First-principles data

Q: What does MACE-MPA-0 (machine-learned potential) give for Rh6NiCu in C2/m?
A: The lowest zone-center optical phonon frequency (negative if imaginary) is 103.0 cm-1.